DFT results

[ωB97M-V//ωB97X-D3(BJ)] intermediate of the gas-phase ligand exchange MoH2Cp2 + AlH3 → MoH3Cp + AlH2Cp, spin singlet, original and newly formed bonds coexisting (remark: not checked against measurements): enthalpy relative to the separated reactants at 298 K = 11.8 kJ/mol
[r2SCAN-D4//ωB97X-D3(BJ)] gas-phase ligand-exchange intermediate (reactants MoO2I2 + AlH3, products MoH(O)2I + AlH2I), spin singlet, original and newly formed bonds coexisting (remark: not checked against measurements): enthalpy relative to the separated reactants at 298 K = -78.2 kJ/mol